DFT results

According to ωB97X-D3(BJ), gaseous BMe2(NiPr2) (name: (diisopropylamino)dimethylborane) has a B-C distance (center to ligand) of 1.599 Å, a B-N distance of 1.410 Å, a C-B-C angle of 115 degrees, a smallest C-B-N angle of 120 degrees and a largest C-B-N angle of 125 degrees.
At the ωB97X-D3(BJ) level, the GaH3···BH2CH2CH3 product complex formed by gas-phase ligand exchange between GaH2(C2H5) and BH3 (multiplicity: singlet) shows a B-C distance (bond that the reaction forms) of 1.59 Å and a B-C Mayer bond order (bond that the reaction forms) of 1.09.